{"formula": "cubic yttrium oxide", "sg": "Ia-3", "case": "Y vacancy, charge 0, spin 1/2, on the Y site with 6 O at a mean 2.28 Å, about C2 symmetry, nucleus: Y with 6 O at 2.19 to 2.61 Å, 2.61 Å from the atom with the most spin, mean of 2 alike", "xc": "PBEsol on HSE06 geometries", "remark": "the isotropic part lacks core polarization", "isotropic ⁸⁹Y hyperfine coupling a [MHz]": 1.59, "axial ⁸⁹Y hyperfine coupling b (A∥ = a + 2b) [MHz]": -0.21}